When initially clean Cu<sub>2</sub>O(111) with 2.4 adsorbed HCl molecules per nm² (1.24 nm² surface cell) is calculated with r2SCAN+rVV10 (remark: a rebuilt layer, which a real surface needn't reach; from a provisional projection), the ⟨ICOHP⟩ of intact O–Cu back bonds, before modification, surface O sites taking up 1 added H is -3.26 eV and the bond-averaged ICOHP for intact back bonds from surface O with 1 added H to neighboring Cu, after modification is -2.39 eV.